Calculated properties

Crystal	Space group	Case	Method	Calculated energy gap [eV]
CaIn₂	P6₃/mmc	-	vdW-DF	0.00
Sc₅PtNi₄(101) surface	P4/mmm	t_film = 9.3 Å	HISS	0.00
BaSnRhGe2	Fmm2	-	LDA (VWN)	0.00
VSn₂O₆	C2/m	-	GW (G₀W₀@r2SCAN)	1.87
La₇YGe₃Se₅	R3m	-	PBEsol	0.00
Y2PdSe	R-3m	(11-20) surface, 7.9 Å film	WC	0.00
CaRuNiSi₂	I4̄m2	-	r2SCAN	0.00
Sn	-	thin (110)-oriented layer, ~8 Å thick, outermost Sn replaced by Si	HSE06	0.00
HfCoNiGa(110) surface	F4̄3m	t_film = 8.5 Å	HSE06	0.00
Li2RaSnSe4	I-42m	(100) surface, 10.7 Å film	TASK	2.76
NaTaN2	I-42d	-	HSE06	3.81
SrPbZr3O8	Cm	-	LC-ωPBE	10.05